AgAl (Amm2)
functional: DFT (r2SCAN)
density of states within about 0.2 eV of the Fermi level: 0.226 states/eV per atom

Rh$_4$PtAl$_5$ (P4/mmm)
functional: hybrid DFT (HSE06)
density of states within about 0.2 eV of the Fermi level: 0.204 states/eV per atom